Calculated properties

Task: estimate the PBE+D3(BJ)+SOC result for NiAs-type SnCu (P63/mmc) (+1.2% biaxial strain in the (0001) plane).
Answer: calculated energy gap 0.00 eV